Computed values

Formula & System & Method & Remark & net Bader charge of the zirconium atom in the ground state [e] & QTAIM charge of Zr in the presence of the core hole, including the hole's charge [e] \\
\hline
hydroxyl-covered monoclinic ZrO2(-111) with a bridging OH density of 4.5 × 10¹⁴ cm⁻² & surface Zr atom (bonded to 6 O, and to O of the adsorbate; 1.3 Å below the adsorbate-free surface's top heavy atom) beside the adsorbed product of the step O-Zr(C5H5)(NMe2)2* + H2O → O-Zr(C5H5)(NMe2)(OH)* + HNMe2 (earlier: ZrCp(NMe2)3 binds at O-H and loses NMe2 as HNMe2), surface concentration Γ = 0.75 nm⁻² & r2SCAN on r2SCAN+rVV10 geometries & the product may have lower forms & 2.68 & 2.73 \\